Tl3O4 (space group Fd-3m)
functional: r2SCAN meta-GGA
wavelength (dip in reflectance): 650 nm
reflectance (dip in reflectance): 6 %

CuCoCrO4 (space group P4122)
functional: r²SCAN+U
volume: 10.2 Å³/atom

Sc6CoCu (space group I4/mmm)
functional: r2SCAN meta-GGA
bulk modulus: 68 GPa

Fe3Co5 (space group Amm2)
functional: r2SCAN meta-GGA
states at the Fermi level per eV per atom of its element (Fe 3d): 0.46
states at the Fermi level per eV per atom of its element (Co 3d): 0.63

Zr3NiIr2InGa2 (space group Amm2)
functional: r2SCAN meta-GGA
permittivity at 633 nm (ε1): 6.5
permittivity at 633 nm (ε2): 25

EuY(BO3)2 (space group R-3)
functional: r2SCAN meta-GGA
nearest neighbours (B–O): 1.38 Å
nearest neighbours (Y–O): 2.28 Å
nearest neighbours (Eu–O): 2.35 Å

CaRhIr2Ga4 (space group R-3m)
functional: r2SCAN meta-GGA
interband ε2 (0.5 eV): 51
interband ε2 (0.75 eV): 34
interband ε2 (1 eV): 25
interband ε2 (1.25 eV): 21
interband ε2 (1.5 eV): 20
interband ε2 (2 eV): 22

SrRuAs2 (space group P4/nmm)
functional: r2SCAN meta-GGA
reflectance (450 nm): 39 %
reflectance (550 nm): 54 %
reflectance (633 nm): 50 %
reflectance (650 nm): 50 %